Simulation summary

- ordered NbS1.25Se0.75 [P3m1, #156]: GFN1-xTB (tight binding) (remark: without LO-TO splitting) highest Γ-point phonon frequency 355 cm⁻¹
- Ca2CN2F2 [P-3m1, #164]: DFT-PBEsol computed direct band gap 4.080 eV
- LaRh2Cu4 [I4/mmm]: DFT-HSE06 volume per atom 15 Å³/atom
- BaGa4Ge3 [P4/mmm, #123]: DFT-PBEsol (remark: without LO-TO splitting) highest Γ-point phonon frequency 219 cm⁻¹
- Rb2LiAlF6 [Fm-3m, #225]: evGW0@PBEsol computed direct band gap 11.97 eV
- ZrTiV4 [F-43m]: DFT-PBEsol volume per atom 15 Å³/atom
- In7PAs6 [R3m, #160], under uniaxial strain of +2% in the [11-20] direction: HISS volume per atom 28 Å³/atom
- NiAgCu3 [R3m, #160]: vdW-DF-C09 (remark: doubtful: it includes the strain energy of another functional's geometry) enthalpy of formation 0.1 eV atom⁻¹
- Ta4ZnGeC2 [P-6m2, #187], constrained to the V4ZnGeC2 lattice: DFT-r2SCAN nearest-neighbor distance averaged over all atoms 2.204 Å, avg. NN distance at the Ta site (3 neighbors) 2.085 Å
- Ga2GeSe [I-42d, #122]: DFT-HSE06 enthalpy of formation -0.4 eV atom⁻¹
- CaAg [Cmcm], on the lattice of YAg: PET-OMAD-S (machine-learned potential) (remark: without LO-TO splitting) highest Γ-point phonon frequency 209 cm⁻¹
- Cs4TlI5 [I4, #79]: PET-OMat-S (machine-learned potential) volume per atom 58 Å³/atom
- MgAuAgIn [F-43m, #216]: DFT-HSE06 density of electronic states g(E) within roughly 0.2 eV on either side of the Fermi level 0.183 states/eV per atom, avg. Fermi velocity vF 16.22 10⁵ m/s, Hill shear modulus 23.82 GPa, Young's modulus (Voigt–Reuss–Hill average) 65.27 GPa, second-order elastic constant C11 92.62 GPa, second-order elastic constant C12 79.55 GPa
- HfZn3 [P4/mmm]: DFT (LDA) (remark: without LO-TO splitting) highest Γ-point phonon frequency 230 cm⁻¹
- NaAgPtF6 [P312]: DFT-HSE06 (remark: doubtful: two programs disagree under PBEsol) computed direct band gap 4.268 eV
- NbW3 [Immm]: DFT-r2SCAN (remark: doubtful) avg. Fermi velocity vF 7.983 10⁵ m/s